With GGA-PBEsol, we obtain for FeTaNbO6 [Cm] (spins up-up-down) a net moment of 0.15 μB/atom.
With r²SCAN+rVV10, we obtain for V7Ru [I4/mmm] a density of states within about 0.2 eV of the Fermi level of 1.067 states/eV per atom.
Calculations on RbK4AuAs2 [R-3m] with HSE yield an energy of formation of -0.47 eV/atom.
Calculations on PbGeTe6 [P4/mmm] with GGA-PBEsol yield a density of states within about 0.2 eV of the Fermi level of 0.401 states/eV per atom.
Calculations on Nb3Si5C8 [P3m1] with r²SCAN yield a density of states within about 0.4 eV of the Fermi level of 0.339 states/eV per atom.
With rVV10, we obtain for XeC2O4F2 [C2/m] (under 1 GPa pressure) (remark: doubtful) a hole mass (harmonic mean over directions) of 3.731 m_e.
With GGA-PBEsol, we obtain for PtCu [P213] a bulk modulus of 216 GPa.
Calculations on YNi3B2 [P6/mmm] with vdW-DF2 yield a lowest optical phonon at the zone centre (negative if imaginary) of 94.20 cm⁻¹.